TiMo3 (P2/m) by EAM (force field) -> Hill-averaged shear modulus G_H 97.86 GPa, E_Hill 253.3 GPa, Poisson's ratio from the Hill-averaged bulk and shear moduli 0.294, longitudinal sound speed in the polycrystalline material 6.222 km/s, polycrystalline transverse sound velocity 3.360 km/s, θ_D from the mean sound velocity 442.4 K